1. tetragonal scheelite bismuth orthovanadate (#88), zinc-on-bismuth substitution (Zn$_\text{Bi}$), 1/4 substitution: vdW-DF-C09 calculated largest eigenvalue gap in the neighborhood of the Fermi level 2.067 eV, calculated energy of the lowest unoccupied state relative to the highest occupied state 0.000 eV
2. Ag$_{5}$Cu$_{3}$ (#107), (100) face, film thickness 7.9 Å: HSE06 calculated VBM–CBM gap 0.00 eV
3. Na$_{2}$MnSiSe$_{4}$ (#81), neutral silicon vacancy defect (Vac$_\text{Si}$), 32-atom supercell: r²SCAN mean outward NN displacement Δr around the defect 0.148 Å, maximum displacement of a host atom from its unrelaxed position 1.276 Å
4. Sr$_{2}$Pd$_{2}$Bi$_{3}$ (#12), (100) face, film thickness 5.3 Å: GGA-PBEsol calculated VBM–CBM gap 0.00 eV
5. La$_{2}$Rh$_{2}$Pd (#71), (100) face, film thickness 6.9 Å: r2SCAN+SOC (remark: doubtful: it includes the strain energy of another functional's geometry) surface energy γ 1.23 J/m^2
6. InTaO4 (C2/m): HSE06 lattice parameter along the a axis 13.25 Å, length of lattice vector b 3.880 Å, c 6.940 Å
7. CsUCuS3 (Cmcm), N substituting for S (6-fold site), 1 in 18: SevenNet-0 (machine-learned potential) substitutional energy 1.24 eV
8. Ti$_{6}$Ga$_{2}$O (#225), (111) face, film thickness 9.3 Å: MACE-MPA-0 (machine-learned potential) surface energy γ 2.05 J/m^2
9. Y8CoIr3Pd2 (Pm): HSE06 E$_{form}$ -0.75 eV per atom
10. CdZn2Se2Te (Cm), S substituting for Se (next to 4 Zn), 1 in 12: PET-MAD-S 1.6 (machine-learned potential) substitutional energy -0.11 eV
11. TiTaW$_{2}$ (#99), neutral titanium vacancy defect (Vac$_\text{Ti}$), supercell size: 32 atoms, reference: pure elements: PET-OMat-S (machine-learned potential) E$_{f}$ 3.51 eV
12. Au$_{4}$In$_{4}$Sn$_{3}$Sb (#1), neutral gold vacancy defect (Vac$_\text{Au}$) (next to 5 In and 3 Sn), supercell size: 36 atoms, reference: pure elements: mBEEF (remark: doubtful: it includes the strain energy of another functional's geometry) E$_{f}$ 1.44 eV
13. NbV$_{5}$CoRh (#25): r²SCAN E$_{form}$ -0.20 eV per atom
14. beta-tellurium(VI) oxide: r2SCAN+D4 E$_{form}$ -0.99 eV per atom; vs lab value: formation enthalpy = -0.902 eV/atom (298 K)
15. layered perovskite Sr2RuO4 (I4/mmm), K substituting for Sr, 1 in 10: optB88-vdW near-Fermi-level density of states (DOS, window half-width ≈ 0.4 eV) 0.489 states/eV per atom
16. SrAuP (P-6m2): MACE-MPA-0 (machine-learned potential) C$_{44}$ 29.30 GPa, Poisson's ratio (Voigt–Reuss–Hill average) 0.279, longitudinal acoustic velocity (polycrystalline average) 3.801 km s⁻¹, transverse elastic wave velocity in the polycrystal 2.105 km s⁻¹, Debye temperature from elastic wave velocities 244.0 K
17. La$_{6}$GeTe$_{5}$ (#12), (010) face, film thickness 20.2 Å: GGA-PBEsol work function Φ 2.93 eV
18. Ba$_{2}$LaAu (#99), (110) face, film thickness 11.1 Å: HSEsol+SOC (remark: doubtful: it includes the strain energy of another functional's geometry) surface energy γ 0.46 J/m^2
19. Mn$_{4}$CoCu$_{7}$Al$_{4}$ (#215): GGA-PBEsol net magnetic moment μ 0.88 μ_B/atom
20. Sc$_{4}$RhCu$_{2}$Ga (#166): BLYP near-Fermi-level density of states (DOS, window half-width ≈ 0.2 eV) 0.651 states/eV per atom
21. Sn$_{3}$ZnO$_{4}$ (#38), 2D slab, layer number N = 1: SevenNet-0+D3(BJ) (machine-learned potential) cleavage energy 0.38 J/m^2
22. Na$_{2}$SrSnCl$_{6}$ (#146), neutral chlorine vacancy defect (Vac$_\text{Cl}$) (site 1 of 2), supercell size: 30 atoms, reference: pure elements: HSE06 E$_{f}$ 3.64 eV
23. ScHf$_{2}$Pt$_{2}$ (#127), titanium-on-scandium substitution (Ti$_\text{Sc}$), 1/6 substitution: PET-OMat-S (machine-learned potential) substitutional energy 0.47 eV
24. ScCuSnS$_{3}$ (#36): TM direction-averaged hole mass m$_{h}$ (harmonic mean) 1.274 mₑ